Calculated properties

compound  space group  theory  remark  theoretical electronic band gap [eV]
ScInTe3  No. 36  GW (G0W0@r²SCAN)  -  1.48
MnPd5Ga  No. 123  r²SCAN  -  0.00
MnPtAsO6  No. 15  HSE  -  1.19
Sr4SbPO  No. 107  HSE  -  1.78
Li7TaO6  No. 146  HSE  -  6.13
C22H28MnN4O6  No. 2  HSE  -  3.77
MgZr3  I4/mmm  r²SCAN  -  0.00
YOBr  R-3m  HSE  -  4.91
IrGaSn3  No. 12  r²SCAN  -  0.00
TlCeF6  No. 225  HSE  -  1.10
Ag4Au8Si  No. 25  HSE  -  0.00
Cs8OI3Br3  No. 166  r²SCAN+rVV10  -  2.20
Co3RhIr12  No. 123  HSE  -  0.00
CsDySiS4  No. 19  HSE  4f levels left out  3.92
AgMg2InTe4  No. 121  HSE  -  2.05
Y2TaNbGe2  No. 115  r²SCAN  -  0.00
MnTl2SiPo4  No. 121  HSE  -  0.52
Ni5RhIn3Sn3  No. 25  HSE  -  0.00
Y5Ge3C  P63/mcm  r²SCAN  -  0.00
PdCr(NH3)4O4  No. 141  HSE  -  4.04
Mg2Au8Ge  Immm  HSE  -  0.00
Rb2K2ZnBi2  No. 166  HSE  -  0.99
RbNbNiS3  P21/m  HSE  -  0.00
YScS  No. 156  r²SCAN  -  0.00